With PET-OMat-S (machine-learned potential), we obtain for the In(Tl) defect in orthorhombic Tl2Pd3Se4 (No. 69) (substituted fraction x = 1/8) a substitutional energy of 0.36 eV.